cubic Ga₁₆Ni₇Hf₆ (Fm3̄m) | r2SCAN | volume 14.7 A^3/atom
Ba16Mn7SnI48 (P-1) | r²SCAN+U+rVV10 | bulk modulus B0 21 GPa